Q: What does HSE06 give for Ca15PoS14 [Immm]?
A: The calculated band gap including spin-orbit coupling is 1.76 eV.